Simulation summary

Compound & Space group & System & Functional & Remark & Result \\
\hline
NiO & Fm-3m & +1.6% isotropic strain within the (001) plane & PBEsol & not the ground state; doubtful & energy relative to the unstrained cell 3.096 meV/atom; mean in-plane stress, positive in tension 3.687 GPa \\
Cd3ZnS2Te2 & R3m & +0.5% isotropic strain within the (0001) plane & PET-MAD-S 1.6 (machine-learned potential) & - & energy relative to the unstrained cell 0.385 meV/atom; mean in-plane stress, positive in tension 0.431 GPa \\
Ba2HfTaO6 & P4/mmm & +2% isotropic strain within the (110) plane & MACE-MPA-0 (machine-learned potential) & - & energy relative to the unstrained cell 10.38 meV/atom; mean in-plane stress, positive in tension 5.508 GPa \\
Cd2Al2SiGeO8F2 & C2 & uniaxial strain ∥ [010]: -0.8% & PBEsol & - & energy relative to the unstrained cell 0.504 meV/atom; uniaxial stress, positive in tension -1.849 GPa \\